* baddeleyite-type HfO2, substitutional Os impurity at the Hf site (Os_Hf), charge +3, spin 1/2, about C1 symmetry, nucleus: O with 1 Os at 1.84 Å and 2 Hf at 2.31 Å, 1.84 Å from the atom with the most spin: r2SCAN on HSE06 geometries quadrupole coupling eQVzz/h of ¹⁷O -5.53 MHz, net spin on the atom (in its Voronoi cell) 0.092 electrons